| compound | symmetry | theory | result |
|---|---|---|---|
| trigonal Ca₃Cu₂Mg₂P₄ | P3̄m1 | evGW0@r²SCAN | theoretical smallest direct gap 1.905 eV; median energy of the optical transitions 4.379 eV |
| trigonal Ga₂Mg₂S₂Se₃ | P3̄m1 | rev-vdW-DF2 | elastic constant C13 14.66 GPa; elastic constant C33 57.30 GPa; elastic constant C44 12.73 GPa; Poisson's ratio (Hill average) 0.270 |
| trigonal BaGeO₈V₂ | P3̄m1 | PBEsol | static dielectric constant 12 |
| IrGa | Pnma | PBEsol | density of states within about 0.4 eV of the Fermi level 0.488 states/eV per atom |